Relaxed structures from a DFT study of interstitial C near the interface of nitrided SiO2 on the polar faces of 4H-SiC

They can include metastable forms and reference structures, such as a clean host or a free molecule. Learned potentials proposed many of the starting structures, and made any amorphous part.

A periodic cell (C84H3N13O62Si122), relaxed in r2SCAN:
284
Lattice="11.0972 0 0 -0.4268 11.089 0 -0.4669 -0.38 26.8402" pbc="T T T"
C 7.984 0.692 0.543
C 2.027 2.052 0.711
C 3.287 7.285 0.702
C 0.21 7.94 0.692
C 10.127 2.932 0.793
C 6.343 6.509 0.76
N 5.001 1.371 0.922
C 1.212 5.051 0.865
N 8.372 8.777 0.889
N 5.401 9.559 0.867
N 2.444 10.242 0.94
N 10.54 10.963 0.897
N 7.092 3.602 0.968
N 4.19 4.278 0.973
N 9.248 5.818 1.007
Si 9.726 1.128 1.31
Si 6.677 1.896 1.35
Si 5.026 7.846 1.287
Si 1.991 8.544 1.339
Si 10.043 9.281 1.298
Si 7.1 9.999 1.257
Si 1.573 0.318 1.361
Si 3.754 2.582 1.365
Si 0.761 3.325 1.426
Si 8.774 4.129 1.431
Si 5.839 4.77 1.438
Si 2.941 5.508 1.429
Si 8.048 7.069 1.411
Si 4.134 10.751 1.362
Si -0.162 6.242 1.471
C 1.57 0.374 3.25
C 9.677 1.128 3.213
C 6.702 1.851 3.241
C 4.988 7.765 3.2
C 1.985 8.491 3.234
C 10.12 9.232 3.212
C 7.122 10.022 3.184
C 4.134 10.728 3.248
C 3.704 2.586 3.26
C 0.738 3.327 3.293
C 8.825 4.081 3.298
C 5.849 4.822 3.304
C 2.874 5.557 3.296
C -0.125 6.28 3.321
C 7.976 7.049 3.283
Si 8.83 10.482 3.847
Si 6.269 0.135 3.875
Si 3.278 0.865 3.894
Si 0.292 1.6 3.889
Si 8.399 2.347 3.891
Si 5.416 3.083 3.901
Si 2.444 3.823 3.918
Si 10.54 4.554 3.928
Si 7.551 5.32 3.925
Si 4.574 6.056 3.909
Si 1.584 6.779 3.912
Si 9.685 7.531 3.911
Si 6.693 8.29 3.86
Si 3.704 9.001 3.864
Si 0.715 9.736 3.877
C 6.265 0.133 5.773
C 3.277 0.87 5.787
C 0.288 1.604 5.781
C 8.399 2.346 5.784
C 5.413 3.088 5.79
C 2.432 3.829 5.803
C 10.538 4.562 5.808
C 7.547 5.315 5.807
C 4.564 6.056 5.797
C 1.577 6.784 5.801
C 9.681 7.529 5.797
C 6.684 8.275 5.765
C 3.701 9 5.768
C 0.717 9.736 5.775
C 8.825 10.478 5.753
Si 1.57 0.373 6.408
Si 9.678 1.11 6.401
Si 6.691 1.855 6.41
Si 3.707 2.595 6.422
Si 0.723 3.329 6.421
Si 8.824 4.074 6.416
Si 5.837 4.818 6.421
Si 2.858 5.556 6.428
Si -0.135 6.294 6.421
Si 7.967 7.043 6.414
Si 4.982 7.779 6.412
Si 1.997 8.51 6.415
Si 10.106 9.255 6.407
Si 7.116 9.993 6.397
Si 4.131 10.727 6.406
C 1.571 0.374 8.291
C 9.674 1.109 8.283
C 6.683 1.861 8.295
C 3.702 2.601 8.307
C 0.72 3.332 8.303
C 8.819 4.078 8.293
C 5.829 4.818 8.308
C 2.852 5.554 8.314
C -0.14 6.297 8.303
C 7.964 7.041 8.305
C 4.975 7.774 8.303
C 1.993 8.51 8.305
C 10.103 9.258 8.294
C 7.11 9.989 8.286
C 4.127 10.728 8.298
Si -0.133 -0.109 8.932
Si 7.961 0.625 8.919
Si 4.974 1.367 8.937
Si 2 2.091 8.937
Si 10.098 2.837 8.906
Si 7.111 3.588 8.926
Si 1.142 5.066 8.939
Si 9.25 5.804 8.928
Si 6.254 6.544 8.938
Si 0.281 8.025 8.936
Si 8.395 8.77 8.928
Si 5.402 9.493 8.935
Si 2.418 10.233 8.942
Si 4.126 4.323 8.956
Si 3.269 7.277 8.951
C -0.129 -0.102 10.823
C 7.949 0.628 10.798
C 4.961 1.374 10.832
C 2 2.087 10.823
C 10.092 2.836 10.772
C 7.11 3.595 10.816
C 1.136 5.066 10.826
C 9.25 5.807 10.825
C 6.252 6.545 10.837
C 0.269 8.032 10.835
C 8.391 8.778 10.822
C 5.39 9.483 10.834
C 2.414 10.228 10.833
C 4.127 4.329 10.867
C 3.259 7.271 10.855
Si 9.674 1.122 11.429
Si 6.674 1.867 11.427
Si 0.701 3.305 11.401
Si 8.833 4.062 11.408
Si 7.966 7.05 11.426
Si 7.092 10 11.439
Si 4.116 10.731 11.445
Si 1.57 0.377 11.515
Si 3.677 2.606 11.489
Si 5.845 4.821 11.475
Si 2.831 5.548 11.496
Si -0.137 6.306 11.457
Si 4.963 7.756 11.486
Si 1.973 8.509 11.468
Si 10.096 9.287 11.456
C 0.682 3.289 13.21
C 9.643 1.118 13.262
C 6.659 1.887 13.296
C 8.843 4.054 13.305
C 7.97 7.059 13.301
C 7.071 9.996 13.328
C 4.121 10.733 13.332
C 1.595 0.358 13.412
C 3.667 2.628 13.41
C 5.882 4.837 13.403
C 2.828 5.531 13.42
C -0.151 6.325 13.378
C 4.947 7.733 13.42
C 1.961 8.495 13.361
C 10.079 9.32 13.37
Si 10.578 4.517 13.83
Si 6.234 0.164 13.934
Si 8.398 2.332 13.886
Si 7.638 5.326 13.893
Si 9.654 7.604 13.91
Si 3.675 9.018 13.91
Si 8.757 10.553 13.919
Si 3.289 0.881 14.001
Si 5.412 3.123 13.992
Si 2.264 3.801 13.986
Si 6.671 8.27 13.965
Si 0.694 9.756 14.029
Si 4.542 5.981 14.06
Si 1.575 6.772 14.055
Si 0.248 1.586 14.189
H 6.706 8.246 15.45
O 8.366 2.194 15.532
O 8.074 5.374 15.508
O 3.503 9.067 15.545
O 3.622 0.97 15.632
C 0.16 4.49 15.583
O 8.509 10.703 15.566
N 6.288 0.409 15.685
C 1.437 4.11 15.74
O 4.562 5.683 15.712
N 9.55 7.719 15.653
N 5.376 3.101 15.759
N 0.694 9.47 15.796
N 1.723 6.929 15.853
Si 7.92 0.756 16.171
Si 5.044 1.456 16.29
Si 2.138 8.592 16.256
Si 9.073 6.267 16.376
O -0.479 5.334 16.631
H 1.978 4.21 16.681
Si 5.055 4.496 16.733
Si -0.62 8.768 16.685
Si 0.84 6.346 17.205
O 6.205 5.174 17.679
O -0.012 7.623 17.71
O 7.938 0.896 17.753
O 8.458 6.531 17.801
O 2.469 8.609 17.814
O 9.74 9.633 17.841
O 4.912 1.513 17.914
O 3.982 3.957 17.873
Si 7.02 6.284 18.516
O 1.303 5.722 18.637
O 6.226 7.694 18.62
O 0.473 0.514 18.74
Si 4.057 2.602 18.786
O 2.573 2.023 19.054
Si 10.093 10.451 19.191
Si 7.711 0.423 19.268
O 6.163 10.329 19.328
Si 2.564 8.898 19.386
Si 1.813 0.737 19.626
O 2.288 10.473 19.614
Si 5.688 8.807 19.678
O 9.137 -0.11 19.775
O 4.092 8.66 19.822
O 7.509 5.762 19.954
O 7.462 1.761 20.138
O 10.229 6.207 20.136
Si 0.768 6.413 20.064
O 1.526 7.869 20.113
O 4.722 2.839 20.23
O -0.335 9.769 20.543
Si 8.886 5.509 20.779
O 9.015 3.884 20.908
O 6.285 8.403 21.118
O 1.338 0.891 21.183
Si 7.987 2.704 21.361
O 1.269 5.67 21.41
Si 5.198 2.628 21.758
Si 0.214 10.644 21.826
O 6.624 3.383 21.94
O 5.491 1.076 22.142
O 7.605 10.417 22.118
O 8.621 6.157 22.224
O 8.715 1.806 22.499
Si 6.624 9.191 22.474
O 10.528 -0.056 22.796
O 4.043 3.119 22.763
O 1.3 9.898 22.772
Si 8.983 0.287 22.998
Si 1.338 5.779 23.019
O 5.313 9.794 23.196
O 7.357 8.17 23.446
Si 5.301 0.225 23.507
O 1.88 4.366 23.548
Si 7.758 6.619 23.492
O 2.377 6.931 23.457
O 6.426 5.713 23.663
O -0.065 6.105 23.74
O 3.736 0.233 23.822
Si 3.229 3.652 24.047
Si 2.062 10.362 24.136
O 8.609 -0.03 24.557
O 4.619 7.32 24.701
O 6.145 0.837 24.767
O 4.235 4.678 24.789
Si 5.328 5.865 24.832
O 8.664 6.546 24.806
Si 3.023 7.537 24.801
O 2.614 9.076 24.921
O 1.528 0.134 25.1
O 2.675 2.526 25.069
Si 10.145 6.039 25.098
O -0.039 2.156 25.201
O 8.283 2.335 25.333
Si 7.605 0.838 25.508
O 9.974 4.456 25.451
Si 1.439 1.649 25.674
Si 9.739 2.895 25.815
O 2.541 6.713 26.12
O -0.271 7.131 26.122
O 6.158 5.866 26.211
H 0.79 4.676 26.615

A periodic cell (C84H3N13O62Si122, charge -1, net moment 1 μB), relaxed in r2SCAN:
284
Lattice="11.0972 0 0 -0.4268 11.089 0 -0.4669 -0.38 26.8402" pbc="T T T"
C 7.995 0.721 0.548
C 2.036 2.076 0.722
C 6.344 6.528 0.747
C 3.291 7.297 0.682
C 0.21 7.961 0.675
C 10.14 2.956 0.806
N 5.016 1.394 0.931
C 1.226 5.072 0.869
N 8.384 8.802 0.888
N 5.416 9.582 0.868
N 2.461 10.267 0.946
N 10.554 10.986 0.904
N 7.106 3.623 0.979
N 4.204 4.299 0.977
N 9.258 5.836 1.007
Si 9.74 1.152 1.315
Si 5.034 7.866 1.275
Si 2.002 8.564 1.322
Si 10.055 9.303 1.3
Si 7.114 10.025 1.258
Si 1.588 0.341 1.368
Si 6.692 1.919 1.36
Si 3.768 2.604 1.37
Si 0.775 3.348 1.436
Si 8.788 4.15 1.44
Si 5.853 4.792 1.442
Si 2.954 5.529 1.431
Si 8.056 7.089 1.4
Si 4.15 10.774 1.367
Si -0.149 6.263 1.464
C 9.698 1.15 3.22
C 5.005 7.787 3.194
C 2.003 8.511 3.224
C 10.138 9.255 3.214
C 7.143 10.046 3.187
C 1.591 0.395 3.256
C 6.724 1.873 3.25
C 3.725 2.607 3.266
C 0.759 3.349 3.301
C 8.846 4.103 3.306
C 5.87 4.843 3.308
C 2.895 5.578 3.298
C -0.107 6.303 3.317
C 7.992 7.071 3.277
C 4.155 10.749 3.252
Si 6.291 0.155 3.884
Si 3.3 0.885 3.9
Si 0.314 1.621 3.898
Si 8.423 2.369 3.901
Si 5.439 3.104 3.909
Si 2.467 3.844 3.924
Si 10.562 4.577 3.933
Si 7.573 5.343 3.929
Si 4.596 6.078 3.91
Si 1.604 6.802 3.911
Si 9.704 7.553 3.91
Si 6.713 8.313 3.859
Si 3.723 9.02 3.862
Si 0.736 9.755 3.879
Si 8.852 10.505 3.854
C 6.293 0.153 5.782
C 3.306 0.888 5.792
C 0.318 1.625 5.79
C 8.432 2.367 5.792
C 5.446 3.107 5.796
C 2.463 3.849 5.807
C 10.569 4.585 5.812
C 7.58 5.338 5.809
C 4.596 6.077 5.796
C 1.604 6.808 5.8
C 9.709 7.553 5.797
C 6.715 8.299 5.766
C 3.728 9.019 5.766
C 0.745 9.758 5.776
C 8.856 10.502 5.762
Si 1.599 0.391 6.417
Si 9.711 1.132 6.417
Si 6.726 1.875 6.423
Si 3.74 2.612 6.427
Si 0.754 3.351 6.43
Si 8.858 4.096 6.426
Si 5.872 4.838 6.425
Si 2.889 5.579 6.426
Si -0.106 6.319 6.426
Si 7.999 7.066 6.422
Si 5.015 7.801 6.414
Si 2.026 8.533 6.422
Si 10.136 9.278 6.418
Si 7.148 10.016 6.41
Si 4.158 10.743 6.414
C 1.605 0.393 8.302
C 9.718 1.133 8.302
C 6.731 1.879 8.306
C 3.745 2.613 8.306
C 0.757 3.353 8.311
C 8.86 4.099 8.301
C 5.875 4.836 8.304
C 2.892 5.578 8.303
C -0.106 6.321 8.304
C 8.005 7.064 8.309
C 5.018 7.797 8.297
C 2.026 8.537 8.312
C 10.142 9.283 8.306
C 7.151 10.014 8.3
C 4.16 10.741 8.305
Si 8.013 0.649 8.946
Si 5.024 1.376 8.939
Si 2.04 2.109 8.943
Si 10.136 2.864 8.932
Si 7.159 3.608 8.945
Si 4.171 4.341 8.942
Si 1.181 5.093 8.934
Si 9.289 5.822 8.944
Si 6.295 6.565 8.94
Si 3.312 7.306 8.944
Si 8.437 8.792 8.945
Si 5.444 9.514 8.946
Si -0.094 -0.087 8.96
Si 0.315 8.044 8.953
Si 2.45 10.259 8.965
C 8.021 0.654 10.836
C 5.031 1.369 10.819
C 2.05 2.103 10.825
C 10.142 2.868 10.805
C 7.171 3.613 10.834
C 4.18 4.34 10.826
C 1.184 5.1 10.808
C 9.291 5.823 10.835
C 6.299 6.563 10.827
C 3.309 7.306 10.827
C 0.305 8.045 10.847
C 8.441 8.8 10.834
C 5.443 9.504 10.841
C -0.086 -0.079 10.863
C 2.444 10.258 10.872
Si 6.733 1.888 11.447
Si 3.756 2.609 11.449
Si 0.768 3.357 11.383
Si 8.011 7.069 11.438
Si 9.736 1.159 11.481
Si 8.888 4.097 11.483
Si 5.887 4.837 11.465
Si 2.894 5.574 11.452
Si -0.103 6.312 11.487
Si 5.012 7.772 11.485
Si 2.011 8.517 11.481
Si 10.144 9.296 11.499
Si 7.148 10.02 11.461
Si 4.165 10.737 11.473
Si 1.605 0.409 11.556
C 0.794 3.362 13.185
C 6.731 1.896 13.311
C 3.787 2.595 13.313
C 2.909 5.57 13.318
C 8.013 7.081 13.293
C 1.996 8.492 13.346
C 7.137 10.03 13.341
C 9.744 1.18 13.367
C 8.915 4.1 13.407
C 5.915 4.843 13.361
C -0.113 6.32 13.389
C 5.005 7.748 13.397
C 10.133 9.325 13.409
C 4.157 10.714 13.364
C 1.603 0.415 13.552
Si 6.278 0.172 13.944
Si 2.475 3.83 13.882
Si 7.633 5.367 13.927
Si 3.695 8.971 13.947
Si 3.356 0.9 14.004
Si 8.438 2.383 13.959
Si 5.474 3.133 13.977
Si -0.389 4.552 14.004
Si 4.588 5.997 14.026
Si 1.606 6.723 14.036
Si 9.686 7.596 13.973
Si 6.72 8.29 13.965
Si 8.827 10.562 13.973
Si 0.337 1.795 14.082
Si 0.754 9.71 14.115
H 6.716 8.3 15.442
O 7.723 5.547 15.544
O 3.644 0.987 15.626
O 8.374 2.196 15.595
O 3.477 8.816 15.554
O 8.564 10.742 15.608
N 6.306 0.409 15.685
N 5.392 3.107 15.739
O 4.555 5.683 15.661
N 9.47 7.741 15.677
C 0.422 2.748 15.81
C 0.313 4.115 15.774
N 1.631 6.635 15.767
N 0.778 9.299 15.834
Si 7.923 0.75 16.204
Si 5.068 1.471 16.279
Si 2.134 8.214 16.307
Si 8.715 6.422 16.497
H 0.716 2.239 16.725
Si 4.943 4.482 16.709
Si -0.519 8.565 16.728
Si 0.455 5.72 16.992
O 9.856 5.459 17.063
O 7.801 7.088 17.638
O 0.166 7.384 17.582
O 7.887 0.822 17.786
O 3.827 3.866 17.772
O 5.991 5.152 17.765
O 2.703 8.242 17.812
O 4.897 1.499 17.893
O 9.922 9.47 17.903
Si 6.657 6.405 18.535
O 1.034 5.359 18.561
Si 3.901 2.525 18.69
O 2.43 1.862 18.835
O 5.604 7.592 18.843
O 0.083 0.622 18.921
O 1.816 10.282 19.132
Si 7.548 0.257 19.25
Si 2.349 8.755 19.281
O 5.87 10.307 19.285
Si 9.947 10.325 19.254
Si 1.613 0.645 19.476
O 8.432 10.542 19.699
Si 5.321 8.855 19.807
O 7.384 5.859 19.867
Si 0.605 6.234 19.88
O 1.327 7.713 19.982
O 10.065 6.168 20.054
O 3.738 8.893 20.111
O 7.403 1.586 20.156
O 4.473 2.707 20.191
O -0.455 9.756 20.647
Si 8.734 5.481 20.667
O 8.821 3.846 20.753
O 1.488 0.755 21.107
O 6.079 8.521 21.189
Si 7.849 2.663 21.284
O 1.114 5.602 21.328
Si 5.04 2.559 21.692
O 6.457 3.342 21.792
Si 0.194 10.666 21.837
O 5.382 1.035 22.164
O 8.526 6.036 22.173
O 7.624 10.415 22.168
O 8.577 1.863 22.503
Si 6.603 9.221 22.524
O 3.938 3.092 22.732
O 10.53 0.161 22.753
O 1.212 9.903 22.846
Si 1.252 5.768 22.919
Si 8.96 0.365 22.994
Si 7.718 6.561 23.444
O 2.318 6.897 23.403
O 7.357 8.121 23.386
O 5.378 9.835 23.376
O 1.797 4.369 23.513
Si 5.272 0.249 23.576
O 6.374 5.679 23.652
O -0.117 6.134 23.7
O 3.714 0.189 23.923
Si 3.148 3.662 24.008
Si 2.012 10.339 24.188
O 8.611 0.047 24.565
O 4.559 7.303 24.658
O 6.126 0.941 24.794
O 4.173 4.672 24.752
Si 5.273 5.852 24.81
O 8.62 6.496 24.769
Si 2.957 7.488 24.758
O 2.525 9.017 24.94
O 2.627 2.539 25.054
Si 10.123 6.058 25.067
O 1.498 0.124 25.163
O -0.06 2.154 25.216
O 8.273 2.401 25.36
Si 7.596 0.902 25.513
O 10.011 4.48 25.468
Si 1.419 1.656 25.688
Si 9.743 2.928 25.828
O 2.525 6.673 26.109
O -0.309 7.162 26.1
O 6.104 5.864 26.194
H 0.804 4.697 26.62

A periodic cell (C84H3N13O62Si122, charge +1, net moment 1 μB), relaxed in r2SCAN:
284
Lattice="11.0972 0 0 -0.4268 11.089 0 -0.4669 -0.38 26.8402" pbc="T T T"
C 7.972 0.712 0.549
C 2.01 2.071 0.714
C 3.269 7.299 0.693
C 0.192 7.958 0.684
C 10.113 2.951 0.797
C 6.326 6.527 0.755
N 4.987 1.392 0.926
C 1.198 5.07 0.868
N 8.357 8.798 0.89
N 5.387 9.58 0.869
N 2.43 10.263 0.944
N 10.526 10.983 0.901
N 7.077 3.621 0.974
N 4.175 4.297 0.977
N 9.233 5.836 1.009
Si 9.712 1.148 1.31
Si 6.663 1.916 1.348
Si 5.01 7.865 1.274
Si 1.975 8.563 1.328
Si 10.028 9.3 1.292
Si 7.086 10.02 1.252
Si 1.558 0.338 1.359
Si 3.739 2.602 1.361
Si 0.746 3.344 1.425
Si 8.76 4.148 1.428
Si 5.824 4.79 1.435
Si 2.926 5.527 1.427
Si 8.032 7.088 1.403
Si 4.12 10.772 1.358
Si -0.176 6.261 1.464
C 9.665 1.149 3.218
C 6.689 1.872 3.245
C 4.973 7.786 3.196
C 1.971 8.511 3.23
C 10.106 9.253 3.213
C 7.109 10.043 3.186
C 4.12 10.749 3.249
C 1.557 0.395 3.253
C 3.69 2.606 3.262
C 0.725 3.348 3.297
C 8.813 4.101 3.301
C 5.835 4.842 3.306
C 2.861 5.577 3.298
C -0.139 6.3 3.32
C 7.962 7.07 3.282
Si 8.818 10.503 3.843
Si 6.255 0.155 3.871
Si 3.265 0.885 3.889
Si 0.279 1.62 3.887
Si 8.387 2.368 3.887
Si 5.402 3.103 3.897
Si 2.431 3.843 3.914
Si 10.527 4.575 3.923
Si 7.538 5.341 3.92
Si 4.56 6.077 3.902
Si 1.57 6.801 3.905
Si 9.672 7.552 3.904
Si 6.679 8.311 3.852
Si 3.69 9.021 3.855
Si 0.702 9.756 3.871
C 6.252 0.154 5.775
C 3.266 0.891 5.79
C 0.277 1.627 5.787
C 8.388 2.368 5.787
C 5.401 3.109 5.793
C 2.421 3.85 5.806
C 10.527 4.584 5.811
C 7.536 5.337 5.807
C 4.552 6.078 5.797
C 1.564 6.808 5.801
C 9.67 7.551 5.797
C 6.672 8.297 5.764
C 3.689 9.021 5.767
C 0.706 9.76 5.777
C 8.814 10.501 5.757
Si 1.56 0.396 6.404
Si 9.667 1.133 6.396
Si 6.679 1.876 6.403
Si 3.695 2.615 6.417
Si 0.712 3.352 6.415
Si 8.813 4.096 6.409
Si 5.826 4.84 6.411
Si 2.846 5.579 6.419
Si -0.146 6.317 6.413
Si 7.955 7.066 6.405
Si 4.971 7.801 6.404
Si 1.986 8.533 6.409
Si 10.095 9.277 6.4
Si 7.104 10.015 6.39
Si 4.118 10.746 6.399
C 1.561 0.401 8.301
C 9.666 1.135 8.291
C 6.674 1.882 8.295
C 3.691 2.621 8.313
C 0.709 3.357 8.31
C 8.809 4.101 8.298
C 5.82 4.841 8.303
C 2.84 5.578 8.314
C -0.149 6.32 8.307
C 7.954 7.066 8.303
C 4.966 7.797 8.299
C 1.982 8.535 8.31
C 10.094 9.282 8.297
C 7.1 10.013 8.288
C 4.115 10.747 8.3
Si -0.142 -0.086 8.926
Si 7.952 0.648 8.913
Si 4.968 1.384 8.926
Si 1.987 2.119 8.936
Si 10.09 2.864 8.902
Si 7.098 3.61 8.915
Si 4.119 4.347 8.943
Si 1.133 5.089 8.929
Si 9.237 5.83 8.916
Si 6.244 6.568 8.927
Si 3.262 7.303 8.941
Si 0.27 8.048 8.929
Si 8.385 8.795 8.921
Si 5.394 9.515 8.928
Si 2.408 10.258 8.94
C -0.136 -0.076 10.83
C 7.945 0.653 10.805
C 4.962 1.386 10.822
C 1.987 2.119 10.85
C 10.086 2.868 10.791
C 7.096 3.616 10.814
C 1.128 5.092 10.839
C 9.237 5.833 10.822
C 6.244 6.569 10.828
C 3.253 7.297 10.848
C 0.258 8.056 10.841
C 8.385 8.806 10.82
C 5.385 9.505 10.833
C 2.403 10.253 10.849
C 4.121 4.352 10.852
Si 9.659 1.143 11.408
Si 6.667 1.89 11.426
Si 0.692 3.35 11.398
Si 8.806 4.095 11.385
Si -0.154 6.333 11.434
Si 7.951 7.083 11.42
Si 7.085 10.021 11.438
Si 4.116 10.748 11.449
Si 1.565 0.396 11.502
Si 3.698 2.624 11.464
Si 5.833 4.851 11.467
Si 2.839 5.578 11.482
Si 4.959 7.778 11.48
Si 1.966 8.524 11.469
Si 10.085 9.309 11.459
C 9.644 1.152 13.274
C 6.664 1.909 13.298
C 0.683 3.354 13.312
C 8.812 4.093 13.32
C 7.957 7.097 13.286
C 7.069 10.027 13.328
C 4.114 10.741 13.339
C 3.703 2.632 13.355
C 5.87 4.862 13.386
C 2.835 5.558 13.396
C -0.167 6.348 13.409
C 4.943 7.756 13.408
C 1.948 8.503 13.353
C 10.079 9.348 13.369
C 1.584 0.392 13.457
Si 10.517 4.6 13.668
Si 6.23 0.185 13.945
Si 8.376 2.364 13.907
Si 7.593 5.388 13.912
Si 9.615 7.652 13.944
Si 3.662 9.017 13.919
Si 8.749 10.558 13.932
Si 3.316 0.907 14.004
Si 0.236 1.621 13.96
Si 5.422 3.151 13.996
Si 2.396 3.831 13.955
Si 6.658 8.299 13.968
Si 4.545 6.01 14.064
Si 1.572 6.771 14.066
Si 0.695 9.741 14.06
H 6.682 8.285 15.448
O 8.39 2.216 15.544
O 7.942 5.474 15.512
O 3.47 8.991 15.54
O 3.637 0.977 15.621
O 8.531 10.756 15.568
N 6.294 0.439 15.685
C 1.993 3.661 15.724
O 4.546 5.7 15.698
N 9.473 7.8 15.652
N 5.365 3.127 15.754
N 1.651 6.834 15.828
N 0.711 9.44 15.802
Si 7.915 0.78 16.194
Si 5.045 1.485 16.3
Si 2.121 8.478 16.28
Si 9.013 6.312 16.394
O 10.409 5.415 16.517
C 1.346 3.274 16.674
Si 5.03 4.523 16.75
Si -0.632 8.773 16.695
Si 0.64 6.223 17.122
H 0.83 2.941 17.545
O 6.183 5.216 17.661
O 0.002 7.63 17.671
O 7.925 0.903 17.77
O 8.336 6.697 17.774
O 2.55 8.483 17.807
O 9.787 9.691 17.837
O 4.913 1.522 17.914
O 4.018 3.97 17.923
Si 6.945 6.35 18.517
O 1.14 5.641 18.576
O 6.077 7.712 18.651
O 0.374 0.636 18.814
Si 4.06 2.605 18.805
O 2.575 2.005 19.048
Si 10.06 10.486 19.218
Si 7.657 0.413 19.285
O 6.077 10.353 19.326
Si 2.506 8.855 19.365
O 2.161 10.431 19.465
Si 1.784 0.738 19.626
Si 5.598 8.837 19.72
O 9.062 -0.179 19.778
O 7.45 5.795 19.937
O 4.005 8.718 19.928
Si 0.689 6.375 20.008
O 7.437 1.756 20.149
O 10.15 6.222 20.11
O 1.453 7.828 20.061
O 4.707 2.808 20.253
O -0.348 9.806 20.553
Si 8.822 5.522 20.761
O 8.962 3.896 20.876
O 6.256 8.442 21.133
O 1.406 0.869 21.207
Si 7.958 2.712 21.365
O 1.201 5.659 21.374
Si 5.177 2.617 21.784
Si 0.216 10.655 21.846
O 6.598 3.381 21.957
O 7.593 10.435 22.146
O 5.469 1.067 22.169
O 8.577 6.146 22.219
O 8.703 1.828 22.502
Si 6.613 9.207 22.497
O 10.526 -0.01 22.795
O 4.017 3.114 22.775
O 1.277 9.887 22.798
Si 8.977 0.313 23.009
Si 1.3 5.782 22.984
O 5.308 9.796 23.24
O 2.346 6.927 23.439
Si 5.282 0.224 23.538
O 1.848 4.371 23.519
Si 7.73 6.617 23.492
O 7.349 8.173 23.451
O 6.391 5.72 23.663
O -0.092 6.117 23.727
O 3.719 0.222 23.861
Si 3.192 3.665 24.041
Si 2.037 10.356 24.161
O 8.611 0.002 24.572
O 4.583 7.326 24.705
O 6.128 0.851 24.79
O 4.196 4.69 24.789
Si 5.294 5.872 24.83
O 8.636 6.535 24.806
Si 2.984 7.525 24.791
O 2.568 9.06 24.945
O 1.503 0.138 25.118
O 2.64 2.543 25.07
Si 10.127 6.052 25.087
O -0.067 2.158 25.205
O 8.259 2.365 25.343
Si 7.593 0.862 25.513
O 9.975 4.471 25.461
Si 1.414 1.659 25.674
Si 9.722 2.914 25.815
O 2.512 6.701 26.118
O -0.296 7.15 26.116
O 6.13 5.873 26.209
H 0.776 4.694 26.618
